First-principles data

compound  space group  method  result
TaV2Co5  I4/mmm  DFT-r2SCAN  mean Bader charge on tantalum atoms 1.10 e; mean Bader charge on vanadium atoms 0.96 e; mean Bader charge on cobalt atoms -0.61 e
Pb₄SnTeS₄  R3m, no. 160  r2SCAN+rVV10  mean Bader charge on lead atoms 1.01 e; mean Bader charge on tin atoms 0.91 e; mean Bader charge on tellurium atoms -0.74 e; mean Bader charge on sulfur atoms -1.05 e
YbB₁₂  Fm3̄m, no. 225  DFT-r2SCAN  mean Bader charge on ytterbium atoms 1.65 e; mean Bader charge on boron atoms -0.14 e
Hf₂PS₂  R3̄m, no. 166  r2SCAN+rVV10  mean Bader charge on hafnium atoms 2.02 e; mean Bader charge on phosphorus atoms -1.82 e; mean Bader charge on sulfur atoms -1.11 e
CoSc₇Cl₁₂  R3̄, no. 148  DFT-r2SCAN  mean Bader charge on cobalt atoms -2.65 e; mean Bader charge on scandium atoms 1.68 e; mean Bader charge on chlorine atoms -0.76 e
K2PdP2S6  Pnma  r2SCAN+rVV10  mean Bader charge on potassium atoms 0.85 e; mean Bader charge on palladium atoms 0.32 e; mean Bader charge on phosphorus atoms 1.44 e; mean Bader charge on sulfur atoms -0.82 e
SrAmVO₄  I4mm, no. 107  r2SCAN+U  mean Bader charge on strontium atoms 1.58 e; mean Bader charge on americium atoms 1.86 e; mean Bader charge on vanadium atoms 2.00 e; mean Bader charge on oxygen atoms -1.36 e
Hf₃CuZn₁₂  P4/mmm, no. 123  DFT-r2SCAN  mean Bader charge on hafnium atoms 1.36 e; mean Bader charge on copper atoms -0.23 e; mean Bader charge on zinc atoms -0.32 e